Relaxed structures from a DFT study of the reaction HCOOH* → COOH* + H* on Ir(111) precovered with 7.8 CO per nm²

They can include metastable forms and reference structures, such as a clean host or a free molecule. Learned potentials proposed many of the starting structures, and made any amorphous part.

A slab (C8Ir96O8), relaxed in rev-vdW-DF2 with the first 64 atoms held:
112
Lattice="10.9144 0 0 -5.4572 9.4522 0 0 0 27.5" pbc="T T F"
Ir 1.364 0.788 6
Ir 4.093 0.788 6
Ir 6.822 0.788 6
Ir 9.55 0.788 6
Ir 0 3.151 6
Ir 2.729 3.151 6
Ir 5.457 3.151 6
Ir 8.186 3.151 6
Ir -1.364 5.514 6
Ir 1.364 5.514 6
Ir 4.093 5.514 6
Ir 6.822 5.514 6
Ir -2.729 7.877 6
Ir 0 7.877 6
Ir 2.729 7.877 6
Ir 5.457 7.877 6
Ir 0 0 8.228
Ir 2.729 0 8.228
Ir 5.457 0 8.228
Ir 8.186 0 8.228
Ir -1.364 2.363 8.228
Ir 1.364 2.363 8.228
Ir 4.093 2.363 8.228
Ir 6.822 2.363 8.228
Ir -2.729 4.726 8.228
Ir 0 4.726 8.228
Ir 2.729 4.726 8.228
Ir 5.457 4.726 8.228
Ir -4.093 7.089 8.228
Ir -1.364 7.089 8.228
Ir 1.364 7.089 8.228
Ir 4.093 7.089 8.228
Ir 0 1.575 10.456
Ir 2.729 1.575 10.456
Ir 5.457 1.575 10.456
Ir 8.186 1.575 10.456
Ir -1.364 3.938 10.456
Ir 1.364 3.938 10.456
Ir 4.093 3.938 10.456
Ir 6.822 3.938 10.456
Ir -2.729 6.301 10.456
Ir 0 6.301 10.456
Ir 2.729 6.301 10.456
Ir 5.457 6.301 10.456
Ir -4.093 8.665 10.456
Ir -1.364 8.665 10.456
Ir 1.364 8.665 10.456
Ir 4.093 8.665 10.456
Ir 1.364 0.788 12.684
Ir 4.093 0.788 12.684
Ir 6.822 0.788 12.684
Ir 9.55 0.788 12.684
Ir 0 3.151 12.684
Ir 2.729 3.151 12.684
Ir 5.457 3.151 12.684
Ir 8.186 3.151 12.684
Ir -1.364 5.514 12.684
Ir 1.364 5.514 12.684
Ir 4.093 5.514 12.684
Ir 6.822 5.514 12.684
Ir -2.729 7.877 12.684
Ir 0 7.877 12.684
Ir 2.729 7.877 12.684
Ir 5.457 7.877 12.684
Ir 1.366 2.378 14.883
Ir 4.1 2.38 14.888
Ir 6.832 2.351 14.885
Ir 9.549 2.357 14.888
Ir -2.715 4.739 14.891
Ir 0.018 4.737 14.909
Ir 5.44 4.726 14.891
Ir -1.356 7.07 14.914
Ir 4.076 7.094 14.911
Ir 6.816 7.077 14.883
Ir -2.72 9.446 14.884
Ir 0.02 9.435 14.89
Ir 5.442 9.444 14.885
Ir 2.725 4.724 14.956
Ir 1.375 7.082 14.95
Ir 2.733 9.445 14.96
Ir 2.74 1.537 17.038
Ir 0.029 1.561 17.028
Ir 5.448 1.562 17.038
Ir -1.365 3.931 17.032
Ir 6.838 3.941 17.023
Ir 5.472 6.289 17.032
Ir -4.058 8.687 17.044
Ir -1.391 8.69 17.044
Ir 2.762 6.291 17.245
Ir 8.199 1.631 17.3
Ir 1.355 3.868 17.293
Ir 4.154 3.889 17.303
Ir -2.773 6.303 17.305
Ir -0.032 6.29 17.266
Ir 1.332 8.695 17.267
Ir 4.166 8.675 17.291
C 8.246 1.992 19.114
C 1.261 3.521 19.107
C 4.454 3.677 19.116
C -0.165 6.203 19.107
C -3.127 6.304 19.119
C 2.87 6.252 19.093
C 4.481 8.774 19.111
C 1.172 8.871 19.102
O 8.282 2.235 20.243
O 1.218 3.282 20.238
O 4.657 3.53 20.244
O 2.931 6.22 20.246
O -3.383 6.306 20.246
O 4.684 8.861 20.246
O 1.078 8.993 20.248
O -0.252 6.136 20.258
